Simulation summary

According to HSE06 hybrid DFT, Ge10SiC (Cm) (P = 2 GPa) has a calculated electronic band gap of 0.0 eV.
According to r2SCAN meta-GGA, Mn3Pt2Pd5 (P4/mmm) has a calculated electronic band gap of 0.0 eV.
According to HSE06 hybrid DFT, Sr3C (Cmme) has a calculated electronic band gap of 0.0 eV.
According to GW (G₀W₀@r2SCAN), HgMg4Se2Te3 (R3m) has a calculated electronic band gap of 1.8 eV.
According to HSE06 hybrid DFT, ScZn3AlO6 (R3m) ((11-20) plane strained biaxially by -0.75%) has a calculated electronic band gap of 3.9 eV.
At the HSE06 hybrid DFT level, Sr3Fe2O4I2 (I4/mmm) (remark: doubtful: the run may have ended in a false, metastable or unconverged electronic or spin state) shows a calculated electronic band gap of 0.0 eV.
According to WC, BaFCl (P4/nmm) has a calculated electronic band gap of 5.2 eV.
At the DFT (PBEsol) level, Zr2Ti2Si3 (C2/m) shows a calculated electronic band gap of 0.0 eV.
According to DFT (PBEsol), NaLiWO4 (I-4) has a calculated electronic band gap of 5.0 eV.
At the MS-PBEl level, W3Mo3Ni2 (P4mm) (+4.5% shear deformation between [001] and [110]) shows a calculated electronic band gap of 0.0 eV.
According to HSE06 hybrid DFT, TaV2Ni6Zn3 (Cmmm) has a calculated electronic band gap of 0.0 eV.
At the revTPSS level, Sr3HfTiO7 (I4mm) (+1.5% biaxial strain in the (110) plane) shows a calculated electronic band gap of 1.9 eV.
At the WC level, Hf3PtCu2Zn3 (P-62m) shows a calculated electronic band gap of 0.0 eV.
According to HSE06 hybrid DFT, Ti2MoGe6 (C222) (biaxially strained by +1% in the (001) plane, cell otherwise fixed) has a calculated electronic band gap of 0.0 eV.
At the SOGGA level, W2MnPtNi2 (P4mm) (biaxially strained by +1.6% in the (100) plane, cell otherwise fixed) shows a calculated electronic band gap of 0.0 eV.
At the DFT (PBEsol) level, Ru9Pt (P-6m2) shows a calculated electronic band gap of 0.0 eV.
At the SG4 level, InGeP (P3m1) ((0001) plane strained biaxially by +1.5%) (remark: doubtful: the gap is so narrow that the bands may be crossed or inverted) shows a calculated electronic band gap of 0.0 eV.
At the PBEsol+D3(BJ) level, H4SnNCl3 (R3) (remark: doubtful: it relaxed to a cell whose proportions differ from the given one's by over 8%) shows a calculated electronic band gap of 1.3 eV.
According to HSE06 hybrid DFT, Tl2MgBr2Cl2 (I4/mmm) has a calculated electronic band gap of 4.5 eV.
At the DFT (PBEsol) level, NiB4 (R-3m) shows a calculated electronic band gap of 0.0 eV.
At the DFT-LDA level, Co3Cu5 (P4/mmm) shows a calculated electronic band gap of 0.0 eV.
According to DFT-LDA, Al4ZrTi2O12 (R-3) has a calculated electronic band gap of 3.0 eV.
According to QSGW, yttrium(III) selenide (P-3m1) (+2.25% shear deformation between [1-100] and [0001]) has a calculated electronic band gap of 2.2 eV.
At the DFT (PBEsol) level, Sc2VAsO8 (I-4) (-1% uniaxial strain along [001]) shows a calculated electronic band gap of 2.5 eV.